Simulation summary

According to r2SCAN, Be on In's site next to O on P's site in zinc-blende InP [F-43m] has a metastable (+2/+1) double donor level above the valence band of 0.47 eV.
According to r2SCAN, the (10-1) surface of LiNb3O8 [P21/c] (ending in 4 O over Nb, from the bulk band edges) has an electron affinity of 4.73 eV.
At the r2SCAN level, Zn4P6N12Te(100) [I-43m] (terminated by a half layer of P, with 2 Zn beneath, from the bulk band edges) shows a VBM depth below vacuum of 6.53 eV.
According to r2SCAN, Zr3Ta2C5 [R-3m] has a NN Ta–C separation of 2.25 Å and a NN Zr–C separation of 2.32 Å.
According to r2SCAN, a substitutionally disordered alloy of Ca0.5Sr1.5CuO3 [Immm] has a V/N of 14.0 Å3/atom.
At the HSE06 level, MgS2O7(010) [P-1] (terminated by a half layer of Mg, with O beneath, from the bulk band edges) shows an electron affinity of 2.15 eV.
At the r2SCAN+U level, SrVF6(10-1) [P-1] (F-terminated, with F and F beneath) shows a surface energy γ of 0.21 J m-2.
At the r2SCAN level, the (111) surface of Sr6Mg23 [Fm-3m] (ending in 2 Mg (out of 3 Mg) over Mg) shows a WF of 3.44 eV.